- amorphous Ga2O3, O atom (bonded to 3 Ga; 3.61 Å from the defect) at interstitial H (charge +1; as a hydroxyl; nearest metals Ga at 2.5 Å, Ga at 2.5 Å, Ga at 2.7 Å, Ga at 2.9 Å and Ga at 3.1 Å): LAK on r2SCAN geometries (remark: such values missed their lab check; a learned potential made the glass) oxygen-17 quadrupolar coupling C_Q 5.98 MHz
- amorphous mixed oxide of indium, gallium and zinc in the atomic proportions 3:1:1, O atom (bonded to 2 In and 1 Ga; 2.77 Å from the defect) at an O vacancy holding two H (charge 0; as two H on metals; the missing O was bonded to 2 In and 1 Ga; nearest metals In at 1.8 Å, Ga at 2.0 Å, In at 2.9 Å, Zn at 3.1 Å and In at 3.3 Å): LAK on r2SCAN geometries (remark: such values missed their lab check; a learned potential made the glass; includes a lasting rearrangement of the glass) oxygen-17 quadrupolar coupling C_Q 5.70 MHz